Simulation summary

crystal & space group & case & functional & remark & result \\
\hline
LaPt2Zn & P63/mmc & In substituting for Zn (site 1 of 3), 1 in 6 & DFT (PBEsol) & - & near-Fermi-level density of states (DOS, window half-width ≈ 0.4 eV) 0.470 states/eV per atom \\
fcc Al & - & neutral monovacancy (VAl), 27-atom cell & DFT (PBE) & doubtful: the k-mesh, or the interpolation on it, may be too coarse & near-Fermi-level density of states (DOS, window half-width ≈ 0.4 eV) 0.372 states/eV per atom \\
ThCu$_{2}$ & P6/mmm & Co dopant on a Cu site (CoCu), 8.33% Co & DFT (PBEsol) & - & near-Fermi-level density of states (DOS, window half-width ≈ 0.4 eV) 0.746 states/eV per atom \\
HfTaTi$_{2}$Ge$_{4}$Si$_{4}$ & C222 & - & WC & - & near-Fermi-level density of states (DOS, window half-width ≈ 0.4 eV) 0.283 states/eV per atom \\
Ta$_{3}$Mo$_{3}$Al$_{2}$C$_{4}$ & P3m1 & Si dopant on an Al site (SiAl) (site 1 of 2), 25% Si & r2SCAN meta-GGA & - & near-Fermi-level density of states (DOS, window half-width ≈ 0.4 eV) 0.491 states/eV per atom \\
Mo$_{6}$PtAl & Pm$\bar{3}$ & Si dopant on an Al site (SiAl), 1 in 4 & DFT (PBE) & - & near-Fermi-level density of states (DOS, window half-width ≈ 0.4 eV) 0.664 states/eV per atom \\
VOCl & - & Se dopant on a Cl site ($\mathrm{Se_{Cl}}$) in a sheet, 25% Se & DFT (PBEsol) & - & near-Fermi-level density of states (DOS, window half-width ≈ 0.4 eV) 0.680 states/eV per atom; spin polarization near the Fermi level 93.72 %; net spin magnetization integrated over the cell 7 μ_B; highest spin magnetic moment among all atomic sites 1.739 μ_B \\
LaPdGa3 & I-4m2 & neutral Pd vacancy, 25-atom cell & DFT (PBE) & - & near-Fermi-level density of states (DOS, window half-width ≈ 0.4 eV) 0.391 states/eV per atom \\
MgMnMo$_{2}$N$_{4}$ & P$\bar{3}$m1 & - & WC & - & near-Fermi-level density of states (DOS, window half-width ≈ 0.4 eV) 0.293 states/eV per atom; spin polarization near the Fermi level 2.95 %; highest spin magnetic moment among all atomic sites 3.217 μ_B \\
Fe$_{2}$B & I4/mcm & Mn dopant on a Fe site (MnFe), 25% Mn & DFT (PBE) & - & near-Fermi-level density of states (DOS, window half-width ≈ 0.4 eV) 0.940 states/eV per atom; spin polarization near the Fermi level 8.05 %; net spin magnetization integrated over the cell 5.531 μ_B; highest spin magnetic moment among all atomic sites 1.687 μ_B \\
CrB-type TaB & - & neutral B vacancy defect (VB), 28-atom cell & DFT (PBEsol) & - & near-Fermi-level density of states (DOS, window half-width ≈ 0.4 eV) 0.263 states/eV per atom \\
A15 Mo$_{3}$Si & - & - & DFT (PBEsol) & - & near-Fermi-level density of states (DOS, window half-width ≈ 0.4 eV) 0.478 states/eV per atom \\
ZrTi$_{2}$C$_{3}$ & P$\bar{3}$m1 & - & optB86b-vdW & - & near-Fermi-level density of states (DOS, window half-width ≈ 0.4 eV) 0.164 states/eV per atom \\
Nb$_{3}$Mo$_{3}$N$_{4}$ & P4mm & - & DFT (PBEsol) & - & near-Fermi-level density of states (DOS, window half-width ≈ 0.4 eV) 0.367 states/eV per atom \\
TaWN$_{2}$ & Pmm2 & - & DFT (PBE) & - & near-Fermi-level density of states (DOS, window half-width ≈ 0.4 eV) 0.388 states/eV per atom \\
CuAg$_{5}$GaSn & Amm2 & - & DFT (PBEsol) & - & near-Fermi-level density of states (DOS, window half-width ≈ 0.4 eV) 0.300 states/eV per atom; E$_{mix}$ (ref. Cu$_{6}$GaSn and Ag$_{6}$GaSn, both P$\bar{6}$m2) 35.76 meV atom⁻¹ \\